Calculated properties

[r2SCAN] MnS [I-4m2]: directionally averaged hole effective mass (harmonic mean) = 1.374 m₀, highest spin magnetic moment among all atomic sites = 4.128 Bohr magnetons [measured: MnS (α, Fm-3m): ordered moment = 5 μB (for Mn, low temperature, neutron diffraction)]